{"formula": "amorphous InGaZnO4 (cooled at 3 K/ps)", "case": "O atom (bonded to 1 Ga and 2 Zn; 2.99 Å from the defect) at an O vacancy (charge 0; the missing O was bonded to 1 Ga and 3 Zn; nearest metals Ga at 1.6 Å, Zn at 1.8 Å, Zn at 1.8 Å, Zn at 3.1 Å and Ga at 3.4 Å)", "xc": "HSE06 on r²SCAN geometries", "remark": "such values missed their lab check; a learned potential made the glass", "NQCC C_Q for ¹⁷O [MHz]": 5.45}